DFT results

DFT (PBE) run on monoclinic Na2CO3 in No. 12 (remark: doubtful) finished: hole conductivity effective mass (directional harmonic mean) = 3.134 mₑ
DFT (PBEsol) run on rhombohedral SnZrO3 in No. 160 finished: lowest optical phonon frequency at Γ (imaginary shown as negative) = 136.2 cm⁻¹, average high-frequency dielectric constant = 5.978, long-wavelength index of refraction (isotropic average) = 2.445, extraordinary minus ordinary refractive index = -0.105
hybrid DFT (HSE06) run on NaCl-type NaBr, +1.5% (001) biaxial strain finished: calculated band gap Eg = 5.36 eV [experiment: unstrained NaBr (NaCl structure, Fm-3m): band gap = 7.5 eV (approximate value)]
LAK run on face-centered cubic Ni finished: magnetic moment = 0.79 μ_B/atom [experiment: saturation moment per atom = 0.606 μB (at absolute zero)]